TlSe-type In0.5Ga0.5Se (I4/mcm), under uniaxial strain of +2.4% in the [110] direction by HSE06 → volume 27 Å³ per atom
Fe12Si5 (R32) by EV93 → theoretical band gap 0.0 eV
ordered CuTe0.5S0.5 (Cmc2_1) by PBEsol → volume 20 Å³ per atom
SnPtS4 (P-4m2), under uniaxial strain of +3% in the [001] direction by HSE06 → lattice constant a 7.160 Å, lattice constant c 10.39 Å, density 5.511 g/cm³, mean distance to the nearest neighbour 2.438 Å, shortest distance from Pt to its first shell of neighbours 2.380 Å, longest distance from Pt to its first shell of neighbours 2.387 Å
Cs2SrClI3 (Immm) by BEEF-vdW → volume 53 Å³ per atom
Sc2In3AlN6 (P3m1), +3.6% biaxial strain in the (0001) plane, other dimensions held by HSE06 → theoretical band gap 2.1 eV
EuSi2 (I41/amd) by PBEsol (remark: doubtful) → density of states within about 0.2 eV of the Fermi level 0.646 states/eV per atom
FeRu6Sb (P4/mmm) by r2SCAN → density of states within about 0.2 eV of the Fermi level 1.035 states/eV per atom